In2GaP3 (space group P3m1)
functional: GW (G0W0@PBE)
computed min. direct gap: 1.226 eV

BaSrO2 (space group P4/mmm)
functional: HSE06@PBE
computed min. direct gap: 3.877 eV

zincblende gallium antimonide (space group F-43m)
functional: DFT-HSE06
computed min. direct gap: 0.274 eV
measured: band gap = 0.68 eV (300 K)

B2NP (space group R3m)
functional: GFN1-xTB (tight binding)
computed min. direct gap: 1.303 eV

tin nitride (space group P31c), -2.4% strain applied along the [1-100] axis
functional: DFT-PBEsol
computed min. direct gap: 0.395 eV
measured: unstrained Sn3N4 (γ, spinel, Fd-3m): band gap = 1.6 eV (direct, approximate)

carbon dioxide (space group P6222)
functional: B3LYP
computed min. direct gap: 8.870 eV

GaAlS3 (space group Cm)
functional: HSE06@PBE
computed min. direct gap: 2.341 eV

Ga5AlN6 (space group P31m)
functional: DFT-r2SCAN
computed min. direct gap: 2.753 eV